{"formula": "C5 Ge1 Si5 Sn1", "sg": "P3m1, #156", "case": "-0.8% biaxial strain in the (0001) plane", "xc": "PET-MAD-S 1.6 (machine-learned potential)", "volume [Å³ per atom]": 13}
{"formula": "manganese aluminum", "sg": "Pm-3m, #221", "xc": "rSCAN", "density of states within about 0.2 eV of the Fermi level [states/eV per atom]": 0.462, "mean Fermi velocity [10⁵ m/s]": 5.812, "spin polarisation near the Fermi level [%]": -50.43, "largest spin moment on one atom [μB]": 3.504, "measured": "MnAl (τ, P4/mmm): ordered moment 1.94 μB (for Mn)"}
{"formula": "Al1 As6 B2 Ga1 In2", "sg": "P1, #1", "xc": "PBEsol", "remark": "doubtful: the gap is so narrow that the bands may be inverted", "hole mass (harmonic mean over directions) [m_e]": 0.091}
{"formula": "LuTaSe4", "sg": "P2/c", "xc": "r2SCAN+D3(BJ)", "remark": "without LO-TO splitting", "top optical phonon [cm⁻¹]": 272}
{"formula": "Ti3S5Se", "sg": "Cm", "xc": "HSE06", "remark": "doubtful", "theoretical smallest direct gap [eV]": 0.560}
{"formula": "Al1 Ga1 P2", "sg": "Pmm2, #25", "xc": "r2SCAN+D3(BJ)-ATM", "volume [Å³ per atom]": 20}
{"formula": "SnTi2Se6", "sg": "R-3", "xc": "r2SCAN+D3(BJ)-ATM", "energy of formation [eV per atom]": -1.0}
{"formula": "Pb2 S1 Se2 Sn1", "sg": "I4mm, #107", "xc": "PBEsol", "energy of formation [eV per atom]": -0.5}
{"formula": "Ag1 Mo1 Zr2", "sg": "P4/mmm, #123", "xc": "vdW-DF3-opt1", "remark": "doubtful: it includes the strain energy of another functional's geometry", "energy of formation [eV per atom]": -0.1}
{"formula": "As1 F1 O3 S1", "sg": "P21/m, #11", "xc": "HSE06", "volume [Å³ per atom]": 18}
{"formula": "aluminum monoxycarbide", "sg": "P-4m2, #115", "case": "+1.5% biaxial strain in the (001) plane", "xc": "r²SCAN", "strain normal to the (001) plane [%]": -2.146}
{"formula": "Ag2 Al1 B1 S4", "sg": "I-4, #82", "xc": "PBEsol", "remark": "without LO-TO splitting", "top optical phonon [cm⁻¹]": 615}
{"formula": "Au1 Lu1 O1", "sg": "P4/nmm, #129", "case": "on the lattice of LaAuO", "xc": "r²SCAN", "mean distance to the nearest neighbour [Å]": 2.443, "mean distance from the Lu site to its 4 nearest neighbours [Å]": 2.250}
{"formula": "Ba6Bi2SbBr3", "sg": "C2/m", "xc": "PBEsol", "remark": "doubtful", "static permittivity": 17}
{"formula": "Cu1 P3 Si2", "sg": "Imm2, #44", "xc": "PET-OMAD-S (machine-learned potential)", "lowest optical phonon at the zone centre (negative if imaginary) [cm⁻¹]": 103.1, "mean lattice thermal conductivity at 300 K [W/(m K)]": 22.93, "mean lattice thermal conductivity at 300 K with a single isotope of each element [W/(m K)]": 23.25}
{"formula": "As1 Au1 Sr1", "sg": "P63/mmc, #194", "xc": "PBEsol", "volume [Å³ per atom]": 24}